We ran Boltzmann equation in r²SCAN+rVV10 on trigonal ordered WTe0.5Se1.5 in P3m1 (temperature: 300) and found that its average κ_lat (r2SCAN+vdW, 300 K) is 28.78 W/(m·K), its smallest principal value of the lattice thermal conductivity tensor at room temperature from the Boltzmann transport equation with r²SCAN is 1.75 W/(m·K), its κ_L anisotropy (max/min) at room temperature from the r²SCAN phonon BTE is 24.20, its mean relative spectral width of the phonon modes at room temperature from Boltzmann transport theory at the r²SCAN level is 0.24 % and its relative coherence contribution to the lattice thermal conductivity at room temperature (BTE, r2SCAN) is 0.10 %.

We ran r²SCAN+rVV10 on Th3O4S in R-3m and found that its formation enthalpy is -3.64 eV/atom.

When tetragonal Al2AsLiS2 in I-4m2 (temperature: 300) is calculated with Boltzmann equation in r²SCAN, the Tr(κ_L)/3 at room temperature from DFT (r2SCAN) and the Boltzmann transport equation is 34.05 W/(m·K), the minimum over directions of the r2SCAN lattice thermal conductivity (LTC) at room temperature is 12.4 W/(m·K), the κ_L anisotropy (max/min) at room temperature from the r²SCAN phonon BTE is 3.61, the mean relative spectral width of the phonon modes at room temperature from Boltzmann transport theory at the r²SCAN level is 0.65 % and the relative coherence contribution to the lattice thermal conductivity at room temperature (BTE, r2SCAN) is 0.23 %.

We ran r²SCAN on PdCu3Al8 in Pm-3m (spin-orbit: if heavy) and found that its lowest principal value of ρ_e-ph at room temperature from r2SCAN with any correction for spin-orbit interaction is 6.37 uOhm cm, its ratio of worst-direction to best-direction resistivity in r2SCAN, after any SOC correction is 1.00, its ρ_ph(77 K) from Ziman's formula (r2SCAN, with any SOC correction) is 0.67 uOhm cm, its temperature coefficient of the phonon-limited resistivity at room temperature (r2SCAN, with any spin-orbit correction) is 0.396 % per K, its electron transport relaxation time τ_tr at room temperature (Drude model, r2SCAN, incl. any SOC correction) is 15.1 fs and its plasma energy ħω_p calculated with r2SCAN, including any SOC shift is 7.13 eV.

When tetragonal AgIn5Te8 in P-42m is calculated with r²SCAN+rVV10, the r2SCAN-BTE phonon thermal conductivity at room temperature, maximised over all directions is 2.19 W/(m·K).

We ran r²SCAN on hexagonal Cu3In in P63/mmc and found that its K_0 is 124 GPa.

We ran GGA-PBEsol on L21 AlCu2Hf and found that its K_0 is 149 GPa.

When CaTe2 in Pa-3 (temperature: 300) is calculated with Boltzmann equation in PET-MAD, on a structure that the potential relaxed and DFT didn't, the directionally averaged lattice contribution to the thermal conductivity at room temperature (MLFF + BTE) is 0.87 W/(m·K), the phonon thermal conductivity in the direction of highest conductivity at room temperature from Boltzmann transport calculations with an ML potential is 0.87 W/(m·K), the lowest directional lattice thermal conductivity at room temperature from the Boltzmann transport equation with a machine-learning interatomic potential is 0.87 W/(m·K), the κ_L,max/κ_L,min at room temperature (MLIP, BTE) is 1.00, the MLIP-BTE average κ_lat at room temperature with no isotope scattering is 0.88 W/(m·K) and the average phonon linewidth as a percentage of frequency at room temperature from a BTE calculation with a machine learning potential (MLP) is 2.89 %.

When MgAu2O4 in C2221 is calculated with Meep, on r²SCAN with the gap of HSE06, the wire-grid extinction ratio (ER) at λ = 193 nm is 21.0 dB and the WGP transmission T (λ = 193 nm) is 28 %.

When orthorhombic gallium monoiodide in Cmcm is calculated with r²SCAN+rVV10, the net magnetization is 0.00 μB/atom.

We ran r²SCAN on the hexagonal O8Pb6Si(11-20) surface in P63mc and found that its γ_surf is 0.25 J/m².

We ran r²SCAN+rVV10 on trigonal SeTeW in P-3m1 (temperature: 300) and found that its r2SCAN BTE lattice thermal conductivity along c at room temperature is 1.20 W/(m·K).

We ran r²SCAN+rVV10 on orthorhombic MoSeTe in Pnma and found that its net magnetization is 0.00 μB/atom.

We ran Boltzmann equation in r²SCAN on monoclinic GdLu3O6 in Pm (remark: without scattering by spins) and found that its κ_L anisotropy (max/min) at room temperature from the r²SCAN phonon BTE is 1.41, its minimum over directions of the r2SCAN lattice thermal conductivity (LTC) at room temperature is 4.40 W/(m·K) and its Tr(κ_L)/3 at room temperature from DFT (r2SCAN) and the Boltzmann transport equation is 5.01 W/(m·K).

We ran r²SCAN+U on Cu2TaNb3O11 in C2/c and found that its cell volume per atom is 12.3 A^3/atom.

We ran an optimally tuned hybrid (PBE-based) on monoclinic Bi3Cl16Li3PbZn in P2 and found that its tuned short-range Hartree–Fock exchange fraction is 41.2 % and its second central moment of the Wannier function used in the tuning procedure is 1.38 Å².

When the tetragonal silicon disulfide(110) surface is calculated with r²SCAN+rVV10, the γ_surf is 0.80 J/m².

We ran r²SCAN+rVV10 on the pyrite-type iridium ditelluride(100) surface and found that its γ_surf is 0.63 J/m².

We ran GGA-PBEsol on rhombohedral B2HLiMg in R3m and found that its formation enthalpy is -0.15 eV/atom.

We ran r²SCAN on orthorhombic O3SZr2 in Pcca and found that its density is 5.84 g/cm3 and its cohesive energy (E_coh) is 7.04 eV/atom.

When the tetragonal Nb2SeTc(001) surface in P4/nmm is calculated with r²SCAN, the γ_surf is 0.09 J/m².

When monoclinic Al4BaSnTe8 in C2 is calculated with r²SCAN, the cell volume per atom is 34.9 A^3/atom.

When hexagonal AlB12Mg3Ti2 in P6mm (spin-orbit: if heavy) is calculated with linear response in r²SCAN, the EPC constant λ is 0.39.

We ran r²SCAN+rVV10 on monoclinic Cs4Se7Si4Te3 in Cc and found that its r2SCAN-BTE phonon thermal conductivity at room temperature, maximised over all directions is 0.30 W/(m·K).